First-principles data

r2SCAN meta-GGA predicts that orthorhombic yttrium ruthenium germanide Y$_2$RuGe (Amm2, orthorhombic) has a 4d-projected local density of states at the Fermi level per eV per yttrium atom of 0.40, a 4d-projected local density of states at the Fermi level per eV per ruthenium atom of 0.45, a 4s-projected local density of states at the Fermi level per eV per germanium atom of 0.006 and a 4p-projected local density of states at the Fermi level per eV per germanium atom of 0.30.
r2SCAN meta-GGA gives tetragonal VGa intermetallic (P4/mmm, tetragonal) a 3d-projected local density of states at the Fermi level per eV per vanadium atom of 0.80, a 4s-projected local density of states at the Fermi level per eV per gallium atom of 0.015 and a 4p-projected local density of states at the Fermi level per eV per gallium atom of 0.15.
r2SCAN meta-GGA gives tetragonal Sc$_2$Mn$_2$Ge$_2$C (I4/mmm, tetragonal) a 3d-projected local density of states at the Fermi level per eV per scandium atom of 0.59, a 3d-projected local density of states at the Fermi level per eV per manganese atom of 0.51, a 4s-projected local density of states at the Fermi level per eV per germanium atom of 0.014, a 4p-projected local density of states at the Fermi level per eV per germanium atom of 0.27 and a 2p-projected local density of states at the Fermi level per eV per carbon atom of 0.15.
r2SCAN meta-GGA gives monoclinic lanthanum nickel germanide La$_5$Ni$_2$Ge$_5$ (C2/m, monoclinic) a 5d-projected local density of states at the Fermi level per eV per lanthanum atom of 0.59, a 4f-projected local density of states at the Fermi level per eV per lanthanum atom of 0.090, a 3d-projected local density of states at the Fermi level per eV per nickel atom of 0.62, a 4s-projected local density of states at the Fermi level per eV per germanium atom of 0.029 and a 4p-projected local density of states at the Fermi level per eV per germanium atom of 0.51.
r2SCAN meta-GGA predicts that tetragonal Ti$_2$CrPt intermetallic (P4/mmm, tetragonal) has a 3d-projected local density of states at the Fermi level per eV per titanium atom of 0.48, a 3d-projected local density of states at the Fermi level per eV per chromium atom of 0.54 and a 5d-projected local density of states at the Fermi level per eV per platinum atom of 0.23.
r2SCAN meta-GGA predicts that tetragonal nickel aluminum tin arsenide Ni$_7$AlSn$_2$As$_2$ (I4/mmm, tetragonal) has a 3d-projected local density of states at the Fermi level per eV per nickel atom of 0.40, a 3p-projected local density of states at the Fermi level per eV per aluminum atom of 0.12, a 5s-projected local density of states at the Fermi level per eV per tin atom of 0.090, a 5p-projected local density of states at the Fermi level per eV per tin atom of 0.26, a 4s-projected local density of states at the Fermi level per eV per arsenic atom of 0.018 and a 4p-projected local density of states at the Fermi level per eV per arsenic atom of 0.29.
r2SCAN meta-GGA predicts that LaPt3Ga4 (P4/mmm) has a 5d-projected local density of states at the Fermi level per eV per lanthanum atom of 0.70, a 4f-projected local density of states at the Fermi level per eV per lanthanum atom of 0.11, a 5d-projected local density of states at the Fermi level per eV per platinum atom of 0.27, a 4s-projected local density of states at the Fermi level per eV per gallium atom of 0.067 and a 4p-projected local density of states at the Fermi level per eV per gallium atom of 0.39.
r2SCAN meta-GGA gives Ce5ON4 (Immm) a 5d-projected local density of states at the Fermi level per eV per cerium atom of 0.26, a 4f-projected local density of states at the Fermi level per eV per cerium atom of 1.00, a 2p-projected local density of states at the Fermi level per eV per oxygen atom of 0.016 and a 2p-projected local density of states at the Fermi level per eV per nitrogen atom of 0.028.
r2SCAN meta-GGA predicts that Ca2CuZn3Ge4 (P-4m2) has a 3d-projected local density of states at the Fermi level per eV per calcium atom of 0.20, a 3d-projected local density of states at the Fermi level per eV per copper atom of 0.13, a 3d-projected local density of states at the Fermi level per eV per zinc atom of 0.014, a 4s-projected local density of states at the Fermi level per eV per germanium atom of 0.042 and a 4p-projected local density of states at the Fermi level per eV per germanium atom of 0.36.
r2SCAN meta-GGA predicts that monoclinic lanthanum iridium silicide La$_2$Ir$_2$Si (C2/c, monoclinic) has a 5d-projected local density of states at the Fermi level per eV per lanthanum atom of 0.69, a 4f-projected local density of states at the Fermi level per eV per lanthanum atom of 0.077, a 5d-projected local density of states at the Fermi level per eV per iridium atom of 0.31 and a 3p-projected local density of states at the Fermi level per eV per silicon atom of 0.37.
r2SCAN meta-GGA predicts that Ba3Zn3Ge2 (Cmcm) has a 5d-projected local density of states at the Fermi level per eV per barium atom of 0.61, a 3d-projected local density of states at the Fermi level per eV per zinc atom of 0.007, a 4s-projected local density of states at the Fermi level per eV per germanium atom of 0.018 and a 4p-projected local density of states at the Fermi level per eV per germanium atom of 0.39.
r2SCAN meta-GGA gives orthorhombic Y$_3$RuIr$_2$In$_2$Sn (Amm2, orthorhombic) a 4d-projected local density of states at the Fermi level per eV per yttrium atom of 0.64, a 4d-projected local density of states at the Fermi level per eV per ruthenium atom of 1.01, a 5d-projected local density of states at the Fermi level per eV per iridium atom of 0.40, a 5s-projected local density of states at the Fermi level per eV per indium atom of 0.044, a 5p-projected local density of states at the Fermi level per eV per indium atom of 0.58 and a 5s-projected local density of states at the Fermi level per eV per tin atom of 0.042.
r2SCAN meta-GGA predicts that VPd9Au2 (P4/mmm) has a 3d-projected local density of states at the Fermi level per eV per vanadium atom of 1.90, a 4d-projected local density of states at the Fermi level per eV per palladium atom of 1.01 and a 5d-projected local density of states at the Fermi level per eV per gold atom of 0.26.
r2SCAN meta-GGA predicts that orthorhombic Sc$_5$Au$_2$In$_4$ intermetallic (Pbam, orthorhombic) has a 3d-projected local density of states at the Fermi level per eV per scandium atom of 0.84, a 5d-projected local density of states at the Fermi level per eV per gold atom of 0.076, a 5s-projected local density of states at the Fermi level per eV per indium atom of 0.025 and a 5p-projected local density of states at the Fermi level per eV per indium atom of 0.23.
r2SCAN meta-GGA predicts that ε-Ag$_3$Sn has a 4d-projected local density of states at the Fermi level per eV per silver atom of 0.049, a 5s-projected local density of states at the Fermi level per eV per tin atom of 0.064 and a 5p-projected local density of states at the Fermi level per eV per tin atom of 0.55.
r2SCAN meta-GGA gives orthorhombic magnesium nickel silicide Mg$_3$Ni$_2$Si$_3$ (Cmcm, orthorhombic) a 3d-projected local density of states at the Fermi level per eV per nickel atom of 0.37 and a 3p-projected local density of states at the Fermi level per eV per silicon atom of 0.44.
r2SCAN meta-GGA predicts that monoclinic ordered In$_{0.6}$Ga$_{0.4}$ (C2/c, monoclinic) has a 5s-projected local density of states at the Fermi level per eV per indium atom of 0.094, a 5p-projected local density of states at the Fermi level per eV per indium atom of 0.27, a 4s-projected local density of states at the Fermi level per eV per gallium atom of 0.064 and a 4p-projected local density of states at the Fermi level per eV per gallium atom of 0.34.
r2SCAN meta-GGA predicts that orthorhombic copper magnesium tin sulfide CuMgSnS$_4$ (Imma, orthorhombic) has a 3d-projected local density of states at the Fermi level per eV per copper atom of 1.18, a 5s-projected local density of states at the Fermi level per eV per tin atom of 0.007, a 5p-projected local density of states at the Fermi level per eV per tin atom of 0.027 and a 3p-projected local density of states at the Fermi level per eV per sulfur atom of 0.74.
r²SCAN+rVV10 predicts that tetragonal silver bromide Ag$_3$Br$_4$ (I4$_1$/amd, tetragonal) has a 4d-projected local density of states at the Fermi level per eV per silver atom of 0.59 and a 4p-projected local density of states at the Fermi level per eV per bromine atom of 0.81.
r2SCAN meta-GGA gives Ni2SnP (Pnma) a 3d-projected local density of states at the Fermi level per eV per nickel atom of 0.31, a 5s-projected local density of states at the Fermi level per eV per tin atom of 0.039, a 5p-projected local density of states at the Fermi level per eV per tin atom of 0.21 and a 3p-projected local density of states at the Fermi level per eV per phosphorus atom of 0.23.
r2SCAN meta-GGA gives orthorhombic ZrTi$_5$ intermetallic (Cmmm, orthorhombic) a 4d-projected local density of states at the Fermi level per eV per zirconium atom of 1.12 and a 3d-projected local density of states at the Fermi level per eV per titanium atom of 1.17.
r2SCAN meta-GGA gives tetragonal Ca$_4$PdIn$_3$ intermetallic (P4/mmm, tetragonal) a 3d-projected local density of states at the Fermi level per eV per calcium atom of 0.35, a 4d-projected local density of states at the Fermi level per eV per palladium atom of 0.13, a 5s-projected local density of states at the Fermi level per eV per indium atom of 0.059 and a 5p-projected local density of states at the Fermi level per eV per indium atom of 0.55.
r2SCAN meta-GGA predicts that orthorhombic V$_6$MnRh intermetallic (Amm2, orthorhombic) has a 3d-projected local density of states at the Fermi level per eV per vanadium atom of 0.53, a 3d-projected local density of states at the Fermi level per eV per manganese atom of 0.38 and a 4d-projected local density of states at the Fermi level per eV per rhodium atom of 0.20.
r2SCAN meta-GGA predicts that tetragonal YZr$_2$Zn$_3$ intermetallic (P4/mmm, tetragonal) has a 4d-projected local density of states at the Fermi level per eV per yttrium atom of 1.13, a 4d-projected local density of states at the Fermi level per eV per zirconium atom of 0.81 and a 3d-projected local density of states at the Fermi level per eV per zinc atom of 0.013.
r2SCAN meta-GGA predicts that orthorhombic lithium nickel silicide LiNi$_3$Si (Cmcm, orthorhombic) has a 3d-projected local density of states at the Fermi level per eV per nickel atom of 0.74 and a 3p-projected local density of states at the Fermi level per eV per silicon atom of 0.39.
r2SCAN meta-GGA predicts that orthorhombic Ca$_5$Mg$_2$In intermetallic (Pbam, orthorhombic) has a 3d-projected local density of states at the Fermi level per eV per calcium atom of 0.66, a 5s-projected local density of states at the Fermi level per eV per indium atom of 0.021 and a 5p-projected local density of states at the Fermi level per eV per indium atom of 0.66.
r2SCAN meta-GGA predicts that TiNi4Ir (F-43m) has a 3d-projected local density of states at the Fermi level per eV per titanium atom of 0.47, a 3d-projected local density of states at the Fermi level per eV per nickel atom of 0.65 and a 5d-projected local density of states at the Fermi level per eV per iridium atom of 0.81.
r2SCAN meta-GGA predicts that tetragonal V$_8$Sn intermetallic (I4/mmm, tetragonal) has a 3d-projected local density of states at the Fermi level per eV per vanadium atom of 0.99, a 5s-projected local density of states at the Fermi level per eV per tin atom of 0.016 and a 5p-projected local density of states at the Fermi level per eV per tin atom of 0.16.
r2SCAN meta-GGA gives cubic indium rhodium oxide In$_2$Rh$_2$O$_7$ (Fd$\bar{3}$m, cubic) a 5s-projected local density of states at the Fermi level per eV per indium atom of 0.081, a 5p-projected local density of states at the Fermi level per eV per indium atom of 0.059, a 4d-projected local density of states at the Fermi level per eV per rhodium atom of 1.23 and a 2p-projected local density of states at the Fermi level per eV per oxygen atom of 0.20.
r2SCAN meta-GGA predicts that delta-Ni$_3$Sb has a 3d-projected local density of states at the Fermi level per eV per nickel atom of 0.74, a 5s-projected local density of states at the Fermi level per eV per antimony atom of 0.060 and a 5p-projected local density of states at the Fermi level per eV per antimony atom of 0.33.
r2SCAN meta-GGA predicts that VNi5Ga4 (P4/mmm) has a 3d-projected local density of states at the Fermi level per eV per vanadium atom of 1.08, a 3d-projected local density of states at the Fermi level per eV per nickel atom of 0.55, a 4s-projected local density of states at the Fermi level per eV per gallium atom of 0.039 and a 4p-projected local density of states at the Fermi level per eV per gallium atom of 0.22.
r2SCAN meta-GGA gives tetragonal Ti$_2$Pd$_9$Sn intermetallic (P4/mmm, tetragonal) a 3d-projected local density of states at the Fermi level per eV per titanium atom of 0.21, a 4d-projected local density of states at the Fermi level per eV per palladium atom of 0.058, a 5s-projected local density of states at the Fermi level per eV per tin atom of 0.020 and a 5p-projected local density of states at the Fermi level per eV per tin atom of 0.34.